Calculated properties

* Cu$_{2}$NiSn$_{4}$ (space group C2/m): r²SCAN θ$_{D}$ from elastic constants 280.3 K
* Ga$_{2}$PtSiSr (space group I4mm): PET-MAD-S 1.6 (machine-learned potential) bulk modulus 77 GPa
* MoPt (space group Pmma): GGA-PBEsol V/N 14.9 A^3/atom
* CrO$_{6}$Sr$_{2}$Ta (space group P4/mbm): PBEsol+SOC (remark: not the ground state) max. atomic spin moment m$_{s}$ 2.608 μ_B, largest magnitude of the atomic orbital moment μ$_{L}$ 0.033 μ_B
* Hf$_{2}$ReRh (space group P4/mmm): r²SCAN calculated E$_{g}$ 0.00 eV
* CCd$_{2}$LaOs$_{2}$ (space group P4/mmm): HSE06 bulk modulus 158 GPa
* half-Heusler BiNiY, +1% biaxial strain parallel to (001): GW (G₀W₀@PBE) calculated min. direct gap 0.634 eV
* Se$_{8}$Si$_{3}$Sn (space group C2): N12 V/N 27.7 A^3/atom
* NbO$_{6}$Sr$_{2}$Ti (space group C2/m): BLYP E$_{f}$ -3.35 eV/atom
* GeCPb6 (space group Cmm2): GGA-PBEsol E$_{f}$ 0.46 eV/atom
* FeNi (space group R$\bar{3}$m): LDA (remark: doubtful: it includes the strain energy of another functional's geometry) E$_{f}$ 0.07 eV/atom
* MnZnZr$_{2}$ (space group P4/mmm): N12-SX calculated E$_{g}$ 0.00 eV